crystal & system & method & remark & result \\
\hline
bare C54-phase TiSi2(001) & HfCl4 adsorbed on a full inhibitor layer of (dimethylamino)trimethylsilane (bound by SiMe3(NMe2) → SiC3H9* + C2H6N*; 1.3 per nm²), less one molecule per cell,, 10 Pa gas pressure, 1.57 nm² cell & transition-state theory on optB88-vdW//r2SCAN+rVV10 & not checked against measurements; its electronic state is in doubt; the slab has a lower form; with estimated vibrations & log10 θ_eq of the intact molecule at 250 °C, neglecting reactions 0.0 \\
amorphous Ga-Zn-O with Ga:Zn = 1:1 & Ga atom (neighbours O at 1.77, 1.87, 1.89 and 1.93 Å; nearest metal Ga at 2.79 Å; 2.26 Å from the defect) at an O vacancy (charge +1; the missing O was bonded to 2 Ga and 1 Zn; nearest metals Zn at 1.9 Å, Ga at 2.1 Å, Ga at 2.3 Å, Ga at 3.2 Å and Zn at 3.2 Å) & LAK on r2SCAN geometries & a learned potential made the glass; it may ionize in a larger cell; this form is never the stable one in HSE06 & integrated s spin density within the atom's PAW sphere 0.003 electrons; n_p↑ − n_p↓ within the atomic PAW sphere -0.001 electrons; spin-up minus spin-down d occupation in the atom's PAW sphere 0.003 electrons \\
W(110) (clean surface) & reaction [C2H5O]* + HfCp2Me2 → Me* + [C2H5O]Hf(C5H5)2Me (HfCp2Me2 = bis(cyclopentadienyl)dimethylhafnium) at a full inhibitor layer of ethanol (bound by EtOH → C2H5O* + ½ H2; 6.7 per nm²), less one molecule per cell,, 10 Pa gas pressure, 1.48 nm² cell & transition-state theory on optB88-vdW//r2SCAN+rVV10 & not checked against measurements; the reference layer relaxed to a lower form; the separated products may be too high; with estimated vibrations & k_B T² d ln k_des/dT for the gaseous product at 250 °C 1.31 eV; log10(k_des/s⁻¹) of the gaseous product at 250 °C 8.7 \\
elementary step Ir(C2H4)2(acac)* → Ir(C2H4)2* + acac* over the Ir(111) slab & acac: acetylacetonate & r2SCAN+rVV10//rev-vdW-DF2 & the same calculation in rev-vdW-DF2 missed its lab check; it probably has a faster way to split; DFT didn't follow the whole path & activation energy (E_a) relative to the adsorbed reactant state 0.47 eV; transition-state energy relative to the gas-phase reactant -2.59 eV \\
dissociation step [WO2(OH)(H2O)3]⁺ = [WO2(OH)2(H2O)2] + H⁺ (aqueous) & - & ωB97M-V/C-PCM//B3LYP-D4 with no outer waters and a literature proton hydration energy & the same calculation in ωB97M-V/SMD missed its lab check & pK_a at 25 °C -11.1 \\
gaseous SeCl(NEtMe) & name: chloro(ethylmethylamido)selenium & binary-encounter-Bethe (BEB) theory on Hartree-Fock orbitals with an ωB97M-V threshold & not checked against measurements & 70 eV total electron ionisation (EI) cross-section 17.1 Å²; 100 eV total electron ionisation (EI) cross-section 16.5 Å²; 200 eV total electron ionisation (EI) cross-section 12.9 Å²; 500 eV total electron ionisation (EI) cross-section 7.44 Å²; 1000 eV total electron ionisation (EI) cross-section 4.48 Å² \\
gas-phase reaction Zr(CH3O)(MeCp)2(CH3) → Zr(CH3O)(MeCp)2 + CH3 & - & a collision-limit estimate on PBE0-D3(BJ) with Lindemann falloff & not checked against measurements & decadic logarithm of the maximum rate coefficient in s⁻¹ at 300 °C in 100 Pa of N2 -2.6 \\
the reaction Ta(NH2)F* → Ta(HF)(NH)* on N-terminated ε-TaN(10-11) & - & rev-vdW-DF2 & this method puts whole depositions too far uphill & reaction energy with each species adsorbed separately 2.13 eV \\
pair of neutral Na atoms in vacuum & lowest-energy state found, classical scattering from the repulsive branch, as a function of c.m. collision energy & scalar-relativistic Hartree-Fock & not checked against measurements & MTCS at 100 eV 2.32 Å²; MTCS at 300 eV 1.17 Å²; MTCS at 1000 eV 0.469 Å²; MTCS at 3000 eV 0.187 Å² \\
the gas-phase reaction GeCpMe3 → GeCpMe2 + Me & - & a collision-limit estimate on ωB97M(2)//PBE0-D3(BJ) & not checked against measurements & upper bound on log10(k∞/s⁻¹) at 200 °C -18.7; upper bound on log10(k∞/s⁻¹) at 300 °C -12.2; upper bound on log10(k∞/s⁻¹) at 400 °C -7.6 \\
gaseous GaMe3(NMe3)⁺ & doublet, cation of: trimethyl(trimethylamine)gallium & ωB97X-D3(BJ) & - & ∠(C–Ga–N)_max 109 deg \\
rocksalt LuTe & crystal structure from r2SCAN & LAK + Boltzmann transport with a constant mean free path & the same calculation in r2SCAN missed its lab check; without dispersion, so weakly bound layers or chains may lie too far apart; the lattice has imaginary phonons at 295 K in one or more functionals & initial slope dρ_H/dB of the ordinary Hall resistivity at 295 K (negative if electron-like) -2.70 ×10⁻¹⁰ m³/C \\